DFT results

LDA run on Sc4AlSeS2 [P2/m] finished: density of states within about 0.2 eV of the Fermi level = 0.453 states/eV per atom
HSE06 run on FePt2Ni [P4/mmm], +1.5% equibiaxial strain in (001) finished: density of states within about 0.2 eV of the Fermi level = 0.256 states/eV per atom, spin polarisation near the Fermi level = -42.39 %, largest spin moment on one atom = 3.748 μB
r²SCAN run on MgGa6Al [P4/mmm], pressure: 5 GPa finished: density of states within about 0.2 eV of the Fermi level = 0.336 states/eV per atom
LDA run on ZrIr7 [Fm-3m], [110] axis strained uniaxially by +2% finished: density of states within about 0.2 eV of the Fermi level = 0.770 states/eV per atom
PBEsol run on Fe2AgGa3 [P4/mmm] finished: density of states within about 0.2 eV of the Fermi level = 0.805 states/eV per atom, spin polarisation near the Fermi level = -57.21 %, shear modulus (Hill average) = 53.36 GPa, Young's modulus (Hill average) = 142.7 GPa, elastic constant C11 = 236.4 GPa, elastic constant C12 = 111.3 GPa
LDA run on Pt3Al5 [Cmmm] finished: density of states within about 0.2 eV of the Fermi level = 0.263 states/eV per atom
LDA+SOC run on Co3Ga [I4/mmm] finished: density of states within about 0.2 eV of the Fermi level = 1.600 states/eV per atom, largest spin moment on one atom = 1.374 μB, largest orbital moment on one atom, in size = 0.066 μB
MVS run on Pt5Si [P-62m] finished: density of states within about 0.2 eV of the Fermi level = 0.736 states/eV per atom